Simulation summary

the saddle point of the gas-phase HCl + c-(OSiH₂OSiH₂OSiH₂OSiH₂) → HOSiH₂OSiH₂OSiH₂OSiH₂Cl reaction (singlet path; second reactant: a molecular model of a siloxane ring of four Si; surface modeled: silica) was studied in ωB97X-D3(BJ), where its Si-Cl distance (forming bond) equals 2.53 Å and its Si-Cl Mayer bond order (forming bond) equals 0.54.

Within r²SCAN+rVV10, HCl adsorbed on clean cubic TaN(100) (distorted) (coverage 0.65 per nm², reacted: split into Cl (on Ta) and H (on Ta), 1 Cl-H bond opened) (remark: the thin slab distorts; the surface is metastable, as it has a lower form) is found to have a net Bader charge on the adsorbate's original atoms of -1.14 e and a work function change on adsorption of 0.63 eV.

Within PBEsol on rescaled r²SCAN geometries, a free-standing 1.11 nm thick (0001) film of MoP in P-6m2 (7 atomic layers, both faces Mo-terminated, with 5.5 N atoms/nm² adsorbed in an ordered layer on the top face) (remark: this method missed its lab check on elements' work functions) is found to have a work function (mean of the top and bottom faces) of 4.51 eV.

an extra Au atom in amorphous Ru50Ta50 (relaxed from the largest voids, mean over sites) was studied in RPBE on r²SCAN geometries (remark: not checked against measurements; a learned potential made the glass), where its solution energy (against bulk Au) equals 0.54 eV and its solution energy at the easiest hop's saddle (against bulk Au) equals 1.88 eV.

Within rev-vdW-DF2//r²SCAN+rVV10, the reaction HfCp2Cl2 → Hf(C5H5)2Cl* + Cl* (HfCp2Cl2 = dichlorobis(cyclopentadienyl)hafnium) at a full inhibitor layer of (dimethylamino)trimethylsilane (bound by SiMe3(NMe2) → SiC5H14N* + ½ H2; 2.0 per nm²) on clean W(110) surface (surface cell area 1.48 nm²) (remark: not checked against measurements; its electronic state is in doubt; the inhibitors move aside, over an unknown barrier) is found to have a transition-state energy (relative to the separated reactants) of 0.71 eV and an activation barrier (from the adsorbed state) of 1.21 eV.

An In atom (bonded to 5 O; 2.84 Å from the defect) at interstitial H (charge +1; as a hydroxyl; nearest metals Ga at 2.3 Å, In at 2.8 Å, In at 2.9 Å, In at 3.2 Å and In at 3.3 Å) in low-density a-InGaZnO₄ model with ρ = 5.53 g·cm⁻³ was studied in DFT (r2SCAN) (remark: such values missed their lab check, which had only other elements; a learned potential made the glass; the sign means little, as η is near 1), where its quadrupole coupling C_Q of ¹¹⁵In equals 112 MHz and its field-gradient asymmetry η equals 0.91.

Within r²SCAN+rVV10//rev-vdW-DF2, the dissociation of adsorbed MoO₂N into adsorbed MoON and O on Mo/N-terminated β-Mo₂N(001) (remark: this method puts whole depositions too far uphill) is found to have a reaction energy (each species adsorbed separately) of 0.83 eV.

Within hybrid DFT (HSE06), a Vac_O-B_Mg pair in magnesium oxide (MgO) (charge-state-specific ground-state geometry) (remark: not checked against measurements) is found to have a relaxation volume (charge +2, Fermi level at the valence band top) of 5.9 Å³ and a relaxation volume (charge +2, Fermi level at the conduction band bottom) of 26.6 Å³.

Within DFT (LDA), zinc blende Ga0.75Sc0.25N with Gd on 2.08% of the cation sites (stress-free, one quasi-random Ga35Sc12GdN48 cell) (remark: not checked against measurements) is found to have a lattice constant a of 4.560 Å.

the ionizing collision of an electron with a free SOF₃ molecule producing SF₃ + O⁺ + 2e was studied in CCSD(T)//ωB97X-D3(BJ) (remark: not checked against measurements), where its thermochemical threshold energy at 0 K equals 17.49 eV.

Within hybrid DFT (HSE06), Vac_N in BN in F-43m, no. 216 (charge 0, spin 1/2, about D2d symmetry, nucleus: B with 4 N at 1.56 Å, 2.48 Å from the atom with the most spin, mean of 4 alike) (remark: in a test radical the isotropic part was over 25% off the all-electron value) is found to have a principal ¹¹B hyperfine value (smallest in size) of 6.39 MHz, a principal ¹¹B hyperfine value (middle in size) of 6.63 MHz, a principal ¹¹B hyperfine value (largest in size) of 9.12 MHz and a core-polarization part of the isotropic ¹¹B hyperfine coupling of -0.09 MHz.

Within a collision-limit estimate on ωB97M(2)//PBE0-D3(BJ), the gas-phase reaction InI → In + I (remark: not checked against measurements; spin-orbit coupling is treated only roughly) is found to have a log10 of an upper bound on the high-pressure rate constant in s⁻¹ (200 °C) of -19.9, a log10 of an upper bound on the high-pressure rate constant in s⁻¹ (300 °C) of -13.9 and a log10 of an upper bound on the high-pressure rate constant in s⁻¹ (400 °C) of -9.8.

An Oᵢ-Oᵢ pair in alpha-quartz SiO₂ in P3₂21, no. 154 (charge-state-specific ground-state geometry) was studied in HSEsol (remark: the supercell may bias an open shell's anisotropy; not checked against measurements), where its lowest principal value of the elastic dipole (positive if it expands the crystal) (charge -1, Fermi level at the valence band top) equals 5.3 eV, its middle principal value of the elastic dipole (positive if it expands the crystal) (charge -1, Fermi level at the valence band top) equals 7.7 eV and its highest principal value of the elastic dipole (positive if it expands the crystal) (charge -1, Fermi level at the valence band top) equals 12.7 eV.

breakdown of CoO(CH₂CHCH₂) already adsorbed on cobalt (0001) into CoO* and CH₂CHCH₂* was studied in harmonic transition-state theory on r²SCAN+rVV10//rev-vdW-DF2 (remark: the same calculation in rev-vdW-DF2 missed its lab check on barriers), where its log10 of the forward rate constant in s⁻¹ (200 °C) equals 3.6, its log10 of the forward rate constant in s⁻¹ (300 °C) equals 5.3, its log10 of the forward rate constant in s⁻¹ (400 °C) equals 6.4 and its log10 of the backward rate constant in s⁻¹ (300 °C, per site at unit coverages) equals 4.9.

Within r²SCAN on HSE06 geometries, a N_O-C_O pair in baddeleyite-type HfO₂ (charge 0, spin 1/2, on the O site with 4 Hf at a mean 2.20 Å and the O site with 3 Hf at a mean 2.08 Å, about C1 symmetry, nucleus: Hf with 6 O at 2.07 to 2.19 Å and 1 N at 2.35 Å, 2.99 Å from the atom with the most spin) (remark: this charge is never the stable one) is found to have a net spin on the atom (in its Voronoi cell) of 0.028 electrons.

Br on O's site at the I1 stacking fault on (0001) in zinc oxide (ZnO) in P6₃mc, no. 186 (q = +1) was studied in DFT (r2SCAN) (remark: not checked against measurements), where its segregation energy (on the site nearest the fault plane, negative if bound, from the side of the polar fault on which the guest's energy is lower) equals 0.007 eV and its segregation energy (on the lowest site near the fault, negative if bound, from the side of the polar fault on which the guest's energy is lower) equals -0.040 eV.